Calculated properties

r2SCAN predicts that orthorhombic ordered Mg0.75Zn0.25O (space group Cmmm, #65) (-1% equibiaxial strain in (001)) has an energy relative to the unstrained cell of 2.486 meV/atom and a mean in-plane stress, positive in tension of -4.068 GPa.

PBEsol predicts that trigonal SrRu2O6 (space group P-31m, #162) (-1.5% equibiaxial strain in (0001)) has an energy relative to the unstrained cell of 4.794 meV/atom and a mean in-plane stress, positive in tension of -3.514 GPa.

r2SCAN+D3(BJ) gives orthorhombic SmYO2Br2 (space group Imma, #74) (+0.5% equibiaxial strain in (001)) (remark: doubtful) an energy relative to the unstrained cell of 0.427 meV/atom.

PET-OMat-S (machine-learned potential) predicts that orthorhombic Cu3Ni3Sn2 (space group Fmmm, #69) (-1.5% equibiaxial strain in (100)) has an energy relative to the unstrained cell of 2.194 meV/atom and a mean in-plane stress, positive in tension of -1.879 GPa.

r2SCAN predicts that Mg3Cd3Se2Te4 (space group P3m1) (-0.5% biaxial strain in the (0001) plane) has an energy relative to the unstrained cell of 0.361 meV/atom and a mean in-plane stress, positive in tension of -0.366 GPa.

r2SCAN predicts that tetragonal GaAl2P2As (space group I-4m2, #119) (+3% axial strain in the [110] direction) has an energy relative to the unstrained cell of 5.608 meV/atom and a uniaxial stress, positive in tension of 2.941 GPa.

PET-MAD-S 1.6 (machine-learned potential) gives trigonal MgCdZnO3 (space group P3m1, #156) (-1% equibiaxial strain in (0001)) an energy relative to the unstrained cell of 1.604 meV/atom and a mean in-plane stress, positive in tension of -1.996 GPa.

rVV10 predicts that monoclinic ordered Zr0.5Ti0.5Te2 (space group P2/m, #10) (uniaxial ε_[001] = -3%, ε_⊥ = 0) has an energy relative to the unstrained cell of 6.894 meV/atom and a uniaxial stress, positive in tension of -2.509 GPa.